{"formula": "CrAlF6", "sg": "R-3", "case": "neutral Al vacancy, 32-atom cell", "xc": "HSE06", "remark": "doubtful", "calculated widest band gap in the vicinity of the Fermi level [eV]": 2.940}
{"formula": "CsK2At3", "sg": "P-3m1, No. 164", "case": "(10-10)-oriented surface, 9.0 Å slab", "xc": "PBEsol", "IP [eV]": 4.53}
{"formula": "Sc2NiGa", "sg": "P4/mmm", "case": "(110) surface, 9.1 Å film", "xc": "HISS", "average DOS within approximately ±0.2 eV of the Fermi level [states/eV per atom]": 0.534}
{"formula": "ilmenite CdSnO3", "sg": "R-3", "case": "Ta substituting for Cd, 1 in 8", "xc": "r2SCAN", "substitutional energy [eV]": -1.05}